First-principles data

According to ωB97M-V/SMD//B3LYP-D4 with 12 explicit outer waters, aqueous-phase [CrO2Cl2(H2O)2] (octahedral, S = 0) has a total intrinsic atomic orbital charge on the outer waters of 0.16 e. According to ωB97M-V/SMD//B3LYP-D4 with 12 explicit outer waters, aqueous-phase [MoO2(C2HO4)2(H2O)2] (octahedral, singlet, ligand bound by 2 carboxyl O, protonated at carboxyl O ×2; ligand, in any protonation state: oxalate) (remark: a species often fell apart among outer waters) has a total intrinsic atomic orbital charge on the outer waters of 0.39 e. According to ωB97M-V/SMD//B3LYP-D4 with 12 explicit outer waters, the aqueous [Nb(O2)3(H2O)]⁻ ion (roughly capped octahedral, singlet, ligand bound by 6 O; ligand, in any protonation state: peroxide) has a total intrinsic atomic orbital charge on the outer waters of -0.18 e. At the ωB97M-V/SMD//B3LYP-D4 with 12 explicit outer waters level, [Ru(C2H3O2)(H2O)5]⁺(aq) (octahedral, singlet, ligand bound by 1 carboxyl O; ligand, in any protonation state: acetate) shows a total intrinsic atomic orbital charge on the outer waters of 0.28 e. At the ωB97M-V/SMD//B3LYP-D4 with 12 explicit outer waters level, [Cu(C3H6NO3)(H2O)4]⁺(aq) (octahedral, doublet, ligand bound by 1 amine N and 1 carboxyl O, protonated at alcohol O; ligand, in any protonation state: L-serinate) shows a total intrinsic atomic orbital charge on the outer waters of 0.28 e. At the ωB97M-V/SMD//B3LYP-D4 with 12 explicit outer waters level, aqueous [Ag(CN)3]²⁻ (trigonal planar, singlet, ligand bound by 3 C; ligand, in any protonation state: cyanide) shows a total intrinsic atomic orbital charge on the outer waters of -0.35 e. According to ωB97M-V/SMD//B3LYP-D4 with 12 explicit outer waters, aqueous [Co(HO2)(H2O)5]⁺ (octahedral, quartet, ligand bound by 1 O, protonated at O; ligand, in any protonation state: peroxide) has a total intrinsic atomic orbital charge on the outer waters of 0.30 e. At the ωB97M-V/SMD//B3LYP-D4 with 12 explicit outer waters level, Mg(C2H4O7P2)(H2O)4²⁻ (aq) (octahedral, singlet, ligand bound by 2 phosphoryl O, protonated at alcohol O; ligand, in any protonation state: 1-hydroxyethane-1,1-diphosphonate) shows a total intrinsic atomic orbital charge on the outer waters of -0.51 e. According to ωB97M-V/SMD//B3LYP-D4 with 12 explicit outer waters, [Co(C2H3O2)(H2O)5]⁺(aq) (octahedral, quartet, ligand bound by 1 carboxyl O; ligand, in any protonation state: acetate) has a total intrinsic atomic orbital charge on the outer waters of 0.32 e. At the ωB97M-V/SMD//B3LYP-D4 with 12 explicit outer waters level, aqueous [Ru(C2H3N3)(H2O)5]³⁺ (octahedral, doublet, ligand bound by 1 ring N, protonated at ring N; ligand, in any protonation state: 1,2,4-triazole) shows a total intrinsic atomic orbital charge on the outer waters of 0.84 e. At the ωB97M-V/SMD//B3LYP-D4 with 12 explicit outer waters level, [Zn(C2H3N3)2(H2O)4]²⁺ dissolved in water (octahedral, singlet, ligand bound by 2 ring N, protonated at ring N ×2; ligand, in any protonation state: 1,2,4-triazole) shows a total intrinsic atomic orbital charge on the outer waters of 0.39 e. At the ωB97M-V/SMD//B3LYP-D4 with 12 explicit outer waters level, aqueous [Cr(C4H4O6)(H2O)4]⁺ (octahedral, quartet, ligand bound by 1 alcohol O and 1 carboxyl O, protonated at alcohol O and carboxyl O; ligand, in any protonation state: L-tartrate) shows a total intrinsic atomic orbital charge on the outer waters of 0.42 e. At the ωB97M-V/SMD//B3LYP-D4 with 12 explicit outer waters level, aqueous-phase [CeF4(H2O)4] (snub disphenoid, spin singlet) shows a total intrinsic atomic orbital charge on the outer waters of 0.14 e. According to ωB97M-V/SMD//B3LYP-D4 with 12 explicit outer waters, Si(C4H3O6)(OH)3²⁻ (aq) (trigonal bipyramidal, singlet, ligand bound by 1 alcohol O and 1 carboxyl O, protonated at alcohol O; ligand, in any protonation state: L-tartrate) has a total intrinsic atomic orbital charge on the outer waters of -0.51 e. At the ωB97M-V/SMD//B3LYP-D4 with 12 explicit outer waters level, aqueous [WO2(C2H4NO2)(OH)(H2O)] (octahedral, singlet, ligand bound by 1 O on N and 1 carbonyl O, protonated at amide N; ligand, in any protonation state: acetohydroxamate) shows a total intrinsic atomic orbital charge on the outer waters of 0.12 e. At the ωB97M-V/SMD//B3LYP-D4 with 12 explicit outer waters level, [In(C2H3O2)2(H2O)4]⁺(aq) (octahedral, singlet, ligand bound by 2 carboxyl O; ligand, in any protonation state: acetate) shows a total intrinsic atomic orbital charge on the outer waters of 0.35 e.